## CuAu-ordered GaAlAs₂ in P-4m2, no. 115, Cr_Ga defect, an ordered alloy, with the pure elements as reservoirs
DFT-HSE06 results
remark: a hybrid suits this metal reservoir poorly; not checked against measurements
formation energy with Fermi level in mid gap: 1.41 eV
most stable charge with Fermi level in mid gap: -1 e
formation energy with Fermi level at valence band top (charge +1): 1.35 eV
formation energy with Fermi level at valence band top (charge 0): 1.54 eV
formation energy with Fermi level at valence band top (charge -1): 2.33 eV
formation energy with Fermi level at valence band top (charge -2): 4.12 eV

## a-InGaZnO₄ (cooling rate 270 K/ps), O atom (bonded to 1 In and 2 Ga; 3.00 Å from the defect) at an O vacancy holding two H (charge +2; as one H on metal and a hydroxyl; the missing O was bonded to 2 In, 1 Ga and 1 Zn; nearest metals Ga at 1.7 Å, Zn at 2.2 Å, In at 2.3 Å, In at 2.3 Å and In at 3.7 Å)
LAK on r2SCAN geometries results
remark: such values missed their lab check; a learned potential made the glass
quadrupole coupling C_Q of ¹⁷O: 3.62 MHz

## Cl adatom overlayer on Rh(111), 1.01 nm² cell
rev-vdW-DF2 results
work function (6.0 per nm²): 5.45 eV
mean Bader charge per adsorbate (6.0 per nm²): -0.36 e
work function (7.0 per nm²): 5.65 eV
mean Bader charge per adsorbate (7.0 per nm²): -0.36 e
work function (7.9 per nm²): 5.85 eV
mean Bader charge per adsorbate (7.9 per nm²): -0.35 e

## 4H-silicon carbide, (N_C–Oᵢ) defect complex, 4H polytype, charge -1, Cs symmetry, local vibrational mode: the 2nd highest of 2 found about its light atoms, mostly of atoms other than the defect's O and N, in a phonon gap
PBEsol at r2SCAN's lattice results
remark: its lab check passed, but had no case like this; further local modes may be missing
harmonic wavenumber: 652 cm-1